First-principles data

DFT (LDA) gives a Si<sub>Ga</sub> center in tetragonal Ga<sub>2</sub>Se<sub>5</sub> (space group I4/m) (1 in 8) (remark: doubtful: it includes the strain energy of another functional's geometry) a substitution energy of 1.47 eV.
DFT (r2SCAN) predicts that Zn substituting for Co in D019 WCo3 (space group P63/mmc) (1 in 18) (remark: doubtful: it includes the strain energy of another functional's geometry) has a substitution energy of 0.67 eV.
DFT (r2SCAN) predicts that Co substituting for Mo in scheelite-type BaMoO4 (space group I41/a) (1 in 4) has a substitution energy of 8.09 eV.
r²SCAN+rVV10+SOC predicts that a Hf<sub>Y</sub> center (site 3 of 3) in monoclinic ScY<sub>5</sub>N<sub>6</sub> (space group C2/m) (1 in 15) (remark: doubtful) has a substitution energy of -0.73 eV.
PET-OMat-S (machine-learned potential) predicts that an Y<sub>Zr</sub> center (site 1 of 2) in hexagonal PdZrAs (space group P6<sub>3</sub>/mmc) (1 in 16) has a substitution energy of -1.05 eV.
DFT (PBEsol) predicts that a Pt<sub>Pd</sub> center (13-fold site) in tetragonal Pd<sub>4</sub>Rh<sub>2</sub>La<sub>2</sub>B (space group P4/mmm) (1 in 16) has a substitution energy of -0.15 eV.
DFT (r2SCAN) gives Li substituting for Sc in rock-salt ScSe (space group Fm-3m) (1 in 16) a substitution energy of -0.45 eV.
DFT (LDA) gives a Se<sub>P</sub> center (next to 3 Al and 1 In) in monoclinic Al<sub>2</sub>InP<sub>2</sub>Sb (space group Cm) (1 in 12) (remark: doubtful: it includes the strain energy of another functional's geometry) a substitution energy of 0.39 eV.
r²SCAN+rVV10 gives a Ni<sub>Hg</sub> center in cinnabar-type mercuric selenide (1 in 12) a substitution energy of 0.98 eV.
DFT (PBEsol) gives Cl substituting for S (site 3 of 3) in WMoS3Se (space group Pmc21) (1 in 12) (remark: doubtful: it includes the strain energy of another functional's geometry) a substitution energy of 1.27 eV.
DFT (PBEsol) gives a Ru<sub>Al</sub> center in tetragonal nickel aluminum oxide (space group I4<sub>1</sub>/amd) (1 in 8) a substitution energy of 5.73 eV.
DFT (PBEsol) gives a Sr<sub>La</sub> center in orthorhombic GaPt<sub>3</sub>La<sub>2</sub>Si<sub>4</sub> (space group C222) (1 in 6) a substitution energy of 1.15 eV.
AM05 gives Ru substituting for Ti in geikielite (MgTiO3) (space group R-3) (1 in 14) (remark: doubtful: it includes the strain energy of another functional's geometry) a substitution energy of 7.60 eV.
DFT (r2SCAN) predicts that As substituting for Sc in thortveitite (Sc2Si2O7) (space group C2/m) (1 in 8) (remark: doubtful: it includes the strain energy of another functional's geometry) has a substitution energy of 8.13 eV.
DFT (PBEsol) gives a W<sub>V</sub> center in trigonal MoVTa<sub>2</sub>C<sub>2</sub> (space group P3m1) (1 in 4) a substitution energy of 0.45 eV.
BEEF-vdW gives a Pb<sub>Rh</sub> center in B2 InRh (1 in 16) (remark: doubtful: it includes the strain energy of another functional's geometry) a substitution energy of 3.27 eV.